Simulation summary

We ran rVV10 on R-Nb2O5 [C2/m] and found that its average Nb-site bond length (first coordination sphere) is 1.964 angstrom.

When monoclinic niobium dioxide [C2/m] is calculated with r²SCAN, the average Nb-site bond length (first coordination sphere) is 2.036 angstrom.

When monoclinic Nb2H [C2/m] is calculated with r²SCAN, the average Nb-site bond length (first coordination sphere) is 1.934 angstrom.